Simulation summary

Compound; Symmetry; Functional; Remark; Result
AgNi2Ba2; Immm; r2SCAN meta-GGA; -; compression modulus 28 GPa
PdBaH2Cl8; P-1; HSE06 hybrid DFT; -; calculated VBM–CBM gap 2.52 eV
TaCs2Cl6; Fm-3m; r²SCAN+rVV10; -; "shortest Ta–Cl bond length 2.42 Å; shortest Cs–Cl bond length 3.61 Å"
Rh3MnLa2Ge4; P-4m2; r2SCAN meta-GGA; -; "shear modulus 62.1 GPa; Young's modulus 158 GPa; Poisson's ratio (μ) 0.27; ρ 8.23 g/cm³; bulk modulus 115 GPa; universal anisotropy factor AU 0.35"
CaPd4As3; P4/mmm; r2SCAN meta-GGA; -; "average Ca Bader charge 1.45 e; average Pd Bader charge -0.19 e; average As Bader charge -0.23 e"
PuCsH2Br8; P-1; r²SCAN+rVV10; -; "hull distance 42 meV per atom; E_coh per atom 2.84 eV/atom; ρ 4.61 g/cm³; E_form (SOC) -1.112 eV/atom"
GaSc6As2S3; C2/m; r2SCAN meta-GGA; -; calculated VBM–CBM gap 0.00 eV
GaRu3Y4; P4/mmm; r2SCAN meta-GGA; -; "Ga 4p orbital occupancy per atom 2.2; DOS-weighted average of E − EF over occupied Ga 4p states -2.19 eV"
SrGa2As2; P2/m; r2SCAN meta-GGA; -; "Ga 4s orbital occupancy per atom 1.1; centre of gravity of the occupied Ga 4s states with respect to the top of the valence band -6.91 eV; Ga 4p orbital occupancy per atom 1.9; As 4s orbital occupancy per atom 1.5; centre of gravity of the occupied As 4s states with respect to the top of the valence band -11.11 eV; As 4p orbital occupancy per atom 4.1"
SrPt3Ga4; P4/mmm; r2SCAN meta-GGA; metallic, and in good metals electrons carry most of the heat; "electronic thermal conductivity at room temperature from the Wiedemann–Franz law (PBEsol) 38 W/mK; Pugh's ductility index (B/G) 4.58; vl 3.70 km s⁻¹; sound velocity vT (shear mode) 1.52 km s⁻¹; mean sound velocity vm 1.72 km s⁻¹; θ_Debye 192 K; minimum lattice thermal conductivity κ_min 0.53 W/mK"
PtIrRhTi; Pmmm; r2SCAN meta-GGA; -; cell volume per atom 14.3 Å³ per atom
Cr2MnTlO8; C2/m; r²SCAN+U shifted to the HSE06 gap; -; "absorption threshold for vertical transitions at α = 1 μm⁻¹ 2.78 eV; calculated absorption onset relative to the band gap 0.15 eV; absorption threshold for vertical transitions at α = 10 μm⁻¹ 3.61 eV; coefficient of direct absorption for 589 nm light 0.00 per μm; η_max of an ideal 0.5 μm thick solar cell (direct transitions only) 2.9 %"
PtCaH2F8; C2/m; HSE06 hybrid DFT; -; "calculated Eg (direct) 4.95 eV; calculated band-gap energy (incl. SOC) 4.72 eV; calculated Eg^dir (with SOC) 4.72 eV"
dhcp gadolinium metal; -; r2SCAN meta-GGA; -; average interband ε₂ between 800 and 2500 nm 28
Y2Cu2Ag; P4/mbm; r2SCAN meta-GGA; -; "real part of the relative permittivity at 633 nm -8.5; ε2 at 633 nm 10"
KPuI6; R-3; r²SCAN+rVV10; -; formation enthalpy -1.01 eV/atom
ordered AcMg0.75Cd0.25; P4/mmm; r2SCAN meta-GGA; -; cell volume per atom 34.9 Å³ per atom
Nd3TaO7; Cmcm; r2SCAN meta-GGA; 4f levels left out; "calculated hydrostatic deformation potential of the lowest direct gap (dE/d ln V) 2.71 eV; bulk modulus 136 GPa"
Ta4Hf2Ge3C3; C2/c; r2SCAN meta-GGA; -; D(EF) 0.45 per eV per atom
Zr3Hf4; P63/m; r2SCAN meta-GGA; -; "average QTAIM atomic volume of Hf 23.9 Å3; average QTAIM atomic volume of Zr 21.4 Å3"
Sr2SnSb2; P4/mbm; r²SCAN+rVV10; -; "intraband plasma frequency 3.57 eV; rms band velocity at the Fermi level 5.47 ×10⁵ m/s; ρ·λ 23.4 ×10⁻¹⁶ Ω m²; minimum plasma energy ħω_p 3.41 eV; largest principal plasma frequency 3.65 eV; ρ0λ along the best axis 22.1 ×10⁻¹⁶ Ω m²"
SnKCl2F; P21/m; r²SCAN+rVV10; -; "EFG Vzz (F) 8.83 ×10²¹ V/m²; ηQ(F) 0.05"
AlMgH5; C2221; HSE06 hybrid DFT; -; calculated VBM–CBM gap 4.39 eV
BiInPt6; P4/mmm; HSE06 hybrid DFT; -; calculated VBM–CBM gap 0.00 eV